DFT (r2SCAN) predicts that RbCrSe$_2$ in No. 160 has a cell volume per atom of 26.8 Å^3/atom. r²SCAN+rVV10 predicts that ordered Hg$_{0.5}$Zn$_{0.5}$S in No. 8 has a cell volume per atom of 22.2 Å^3/atom. Experimentally, In0.6Al0.4N (alloy, P63mc) has an optical gap of 2.3 eV (film, 298 K, apparent gap, high residual carrier concentration, optical transmittance). GW (G0W0 from r²SCAN) gives ordered In$_{0.6}$Al$_{0.4}$N in No. 44 a calculated energy band gap of 1.73 eV. AM05 gives CdSn$_3$S$_4$ in No. 123 an E$_f$ of -0.39 eV atom⁻¹.